Calculated properties

Crystal  Case  Functional  Result
cyclo[C(CH3)CH2CH2CH2CH2]* on Pt(111)  -  rev-vdW-DF2  net charge of the adsorbed species by Bader analysis 0.13 e; ΔΦ (after minus before adsorption) at one adsorbate per 1.29 nm² -0.81 eV; largest harmonic frequency of the adsorbed species 2994 cm^-1
Me2S adsorbed on α-cristobalite SiO2(101) with 4.9 single silanols per nm²  adsorbed as the whole molecule, 0.61 per square nanometre  r2SCAN+rVV10  net charge of the adsorbed species by Bader partitioning 0.07 e; vacuum level shift ΔE_vac due to adsorption -0.07 eV
SiH2CH3/HfSi(210) (Si termination, lattice parameters b < c < a)  -  rev-vdW-DF2  net charge of the adsorbed species by Bader analysis -0.42 e; ΔΦ (after minus before adsorption) at one adsorbate per 1.07 nm² -0.47 eV; largest harmonic frequency of the adsorbed species 3035 cm^-1
CH3O adsorbed on the Mo(111) surface  -  rev-vdW-DF2  net charge of the adsorbed species by Bader analysis -0.64 e; ΔΦ (after minus before adsorption) at one adsorbate per 1.2 nm² -0.29 eV; largest harmonic frequency of the adsorbed species 2972 cm^-1
PH3 adsorbate on a free graphene layer  adsorbed as the whole molecule, 0.77 per square nanometre  r2SCAN+rVV10  net charge of the adsorbed species by Bader partitioning 0.00 e; Δφ upon adsorption -0.01 eV
B atom adsorbed on the Rh(211) surface  -  rev-vdW-DF2  net charge of the adsorbed species by Bader analysis 0.22 e; ΔΦ (after minus before adsorption) at one adsorbate per 1.07 nm² 0.05 eV; largest harmonic frequency of the adsorbed species 568 cm^-1
HfCl4 on the bare InP(110) surface  adsorbed as the whole molecule, 0.68 per square nanometre  r2SCAN+rVV10  net charge of the adsorbed species by Bader partitioning -0.29 e; vacuum level shift ΔE_vac due to adsorption 0.45 eV
HfCl4 on GaN(10-10) where each outermost Ga holds one OH and each outermost N holds one H  adsorbed as the whole molecule, 1.01 per square nanometre  r2SCAN+rVV10  net charge of the adsorbed species by Bader partitioning -0.12 e; vacuum level shift ΔE_vac due to adsorption 1.46 eV